{"compound": "orthorhombic AlTi2O5", "space_group": "No. 63", "system": "(100) facet", "method": "DFT-r2SCAN", "work function [eV]": 3.2}